Calculated properties

r²SCAN gives Al3Sc3C (Fd-3m) an absorption of a small sphere in water (400 to 700 nm) of 12 μm²/μm³ and an absorption of a small sphere in water (700 to 1350 nm) of 6.7 μm²/μm³. r²SCAN gives AgNi3CaB (P6/mmm) an absorption of a small sphere in water (400 to 700 nm) of 19 μm²/μm³ and an absorption of a small sphere in water (700 to 1350 nm) of 5.8 μm²/μm³. r²SCAN gives Sc4PS2 (Cmcm) an absorption of a small sphere in water (400 to 700 nm) of 25 μm²/μm³ and an absorption of a small sphere in water (700 to 1350 nm) of 8.5 μm²/μm³. r²SCAN predicts that Mo5Sc (C2/m) has an absorption of a small sphere in water (400 to 700 nm) of 9.7 μm²/μm³ and an absorption of a small sphere in water (700 to 1350 nm) of 3.5 μm²/μm³. r²SCAN predicts that Y2CTe (R-3m) has an absorption of a small sphere in water (400 to 700 nm) of 12 μm²/μm³ and an absorption of a small sphere in water (700 to 1350 nm) of 3.4 μm²/μm³. r²SCAN predicts that InMg2La8 (C2/m) has an absorption of a small sphere in water (400 to 700 nm) of 17 μm²/μm³ and an absorption of a small sphere in water (700 to 1350 nm) of 4.1 μm²/μm³. r²SCAN gives Sc6AlAs2Se3 (C2/m) an absorption of a small sphere in water (400 to 700 nm) of 18 μm²/μm³ and an absorption of a small sphere in water (700 to 1350 nm) of 9.1 μm²/μm³. r²SCAN gives Nb14RhIr (Cmmm) an absorption of a small sphere in water (400 to 700 nm) of 12 μm²/μm³ and an absorption of a small sphere in water (700 to 1350 nm) of 3.0 μm²/μm³. r²SCAN+rVV10 predicts that CuKSe3 (C2/c) has an absorption of a small sphere in water (400 to 700 nm) of 18 μm²/μm³ and an absorption of a small sphere in water (700 to 1350 nm) of 8.9 μm²/μm³. r²SCAN gives Sn2PdLa5 (Pbam) an absorption of a small sphere in water (400 to 700 nm) of 20 μm²/μm³ and an absorption of a small sphere in water (700 to 1350 nm) of 6.1 μm²/μm³. r²SCAN gives Ga4Cu5Sr2 (Fmmm) an absorption of a small sphere in water (400 to 700 nm) of 20 μm²/μm³ and an absorption of a small sphere in water (700 to 1350 nm) of 4.8 μm²/μm³. r²SCAN predicts that CaYRh2Ga (Imm2) has an absorption of a small sphere in water (400 to 700 nm) of 17 μm²/μm³ and an absorption of a small sphere in water (700 to 1350 nm) of 6.4 μm²/μm³. r²SCAN gives CuRu2Lu3 (P4/mmm) an absorption of a small sphere in water (400 to 700 nm) of 21 μm²/μm³ and an absorption of a small sphere in water (700 to 1350 nm) of 6.3 μm²/μm³. r²SCAN predicts that Zn2Au3 (Fdd2) has an absorption of a small sphere in water (400 to 700 nm) of 14 μm²/μm³ and an absorption of a small sphere in water (700 to 1350 nm) of 3.5 μm²/μm³. r²SCAN gives YFe6Si6 (P6/mmm) an absorption of a small sphere in water (400 to 700 nm) of 13 μm²/μm³ and an absorption of a small sphere in water (700 to 1350 nm) of 5.1 μm²/μm³. r²SCAN predicts that Ga3AuSr2 (P-6m2) has an absorption of a small sphere in water (400 to 700 nm) of 22 μm²/μm³ and an absorption of a small sphere in water (700 to 1350 nm) of 9.5 μm²/μm³.